Simulation summary

Cu$_3$Al [Pmmn], Al_Cu antisite paired with an Cu interstitial, lowest in energy among such arrangements found, b axis longer than a
functional: RPBE + dilute-defect thermodynamics
remark: not checked against measurements
apparent defect formation energy at 300 °C, stoichiometric composition: 3.01 eV
E$_f$^eff (300 °C, 0.2 at.% excess Al): 2.82 eV
E$_f$^eff (300 °C, 0.2 at.% excess Cu): 3.20 eV

NiAl [Pm$\bar{3}$m], $\mathrm{Al_{i}}$ center, (Al-Al)_Al dumbbell interstitial, ~⟨01-1⟩ orientation
functional: PBEsol + dilute-defect thermodynamics
remark: not checked against measurements
apparent defect formation energy at 300 °C, stoichiometric composition: 5.67 eV
E$_f$^eff (300 °C, 0.2 at.% excess Al): 5.00 eV
E$_f$^eff (300 °C, 0.2 at.% excess Ni): 6.00 eV

Al$_3$Ni [Pnma], $\mathrm{V_{Al}}$ center, multiplicity 8, site-symmetry group 1
functional: PBEsol + dilute-defect thermodynamics
remark: the same calculation in r2SCAN missed its lab check on diffusion in compounds
apparent defect formation energy at 300 °C, stoichiometric composition: 1.60 eV
E$_f$^eff (300 °C, 0.2 at.% excess Al): 1.95 eV
E$_f$^eff (300 °C, 0.2 at.% excess Ni): 1.34 eV

Re$_2$Al [I4/mmm], $\mathrm{Re_{i}}$ center, interstitial void site, not a split interstitial, lowest-energy configuration found
functional: r²SCAN + dilute-defect thermodynamics
remark: not checked against measurements
apparent defect formation energy at 300 °C, stoichiometric composition: 8.19 eV
E$_f$^eff (300 °C, 0.2 at.% excess Al): 8.65 eV
E$_f$^eff (300 °C, 0.2 at.% excess Re): 7.73 eV